Calculated properties

GFN1-xTB (tight binding) gives antimony substituting for selenium (site 4 of 4) in hexagonal W$_{3}$MoSe$_{8}$ (No. 187) (1 out of 24) a computed largest energy gap near the Fermi level of 0.402 eV and a computed energy separation between the highest filled and lowest empty states of 0.000 eV.
HSE06 hybrid DFT gives sulfur substituting for fluorine (site 1 of 3) in monoclinic BaBOF$_{3}$ (No. 14) (1 out of 24) a unit cell dimension a of 4.753 Å, a lattice constant b of 15.83 Å, a lattice constant c of 4.403 Å, a mean separation between the doped site and its nearest neighbour (NN) of 1.967 Å and a relative change in volume per atom of 3.020 %.